DFT results

Task: estimate the PBEsol result for CsCu2P (space group No. 141) (pressurized to 2 GPa).
Answer: electron effective mass 0.38 m_e